gas-phase reaction V(CF3)Cl3 → VCl3 + CF3 by a collision-limit estimate on CCSD(T)//PBE0-D3(BJ) (remark: not checked against measurements; the program warned about an electronic state) → upper-limit estimate of log10(k∞ / s⁻¹) at T = 200 °C -0.8, upper-limit estimate of log10(k∞ / s⁻¹) at T = 300 °C 2.7, upper-limit estimate of log10(k∞ / s⁻¹) at T = 400 °C 5.1
the gas-phase reaction IrCp(CO)(NCMe) → IrCp(NCMe) + CO, NCMe: acetonitrile by a collision-limit estimate on r²SCAN-D4//PBE0-D3(BJ) (remark: not checked against measurements) → upper-limit estimate of log10(k∞ / s⁻¹) at T = 200 °C -12.6, upper-limit estimate of log10(k∞ / s⁻¹) at T = 300 °C -7.1, upper-limit estimate of log10(k∞ / s⁻¹) at T = 400 °C -3.3
gas-phase reaction ScCp2(NHtBu) → ScCp2 + NHtBu by a collision-limit estimate on ωB97M(2)//PBE0-D3(BJ) (remark: not checked against measurements) → upper-limit estimate of log10(k∞ / s⁻¹) at T = 200 °C -19.4, upper-limit estimate of log10(k∞ / s⁻¹) at T = 300 °C -12.4, upper-limit estimate of log10(k∞ / s⁻¹) at T = 400 °C -7.5
the gas-phase reaction Rh(thd)(C2H4)2 → Rh(C2H4)2 + thd, thd: 2,2,6,6-tetramethyl-3,5-heptanedionato by a collision-limit estimate on PBE0-D3(BJ) (remark: not checked against measurements) → upper-limit estimate of log10(k∞ / s⁻¹) at T = 200 °C -17.7, upper-limit estimate of log10(k∞ / s⁻¹) at T = 300 °C -10.7, upper-limit estimate of log10(k∞ / s⁻¹) at T = 400 °C -5.8